Within DD-RSH-CAM, C on O's site in α-PbO2-type GeO2 [Pbcn] (remark: further charges may be stable) is found to have a transition level ε(4+/3+) measured from the VBM of 2.62 eV, a transition level ε(4+/3+) measured down from the CBM of 2.63 eV, a transition level ε(3+/2+) measured from the VBM of 2.64 eV, a transition level ε(3+/2+) measured down from the CBM of 2.60 eV, a transition level ε(2+/+) measured from the VBM of 2.90 eV and a transition level ε(2+/+) measured down from the CBM of 2.35 eV.
The Zn self-interstitial in LiNbO3-type TiZnO3 [No. 161] was studied in hybrid DFT (HSE06) (remark: further charges may be stable), where its transition level ε(2+/+) measured from the VBM equals 3.60 eV and its transition level ε(2+/+) measured down from the CBM equals 0.97 eV.